At the r2SCAN+rVV10 level, AlBP2 [Amm2] (remark: doubtful: it relaxed to a cell whose proportions differ from the given one's by over 8%) shows an atomic volume of 19.9 Å³ per atom.
According to GFN1-xTB (tight binding), Ge11Si [Cm] (-0.5% biaxial strain in the (010) plane) has an atomic volume of 24.1 Å³ per atom.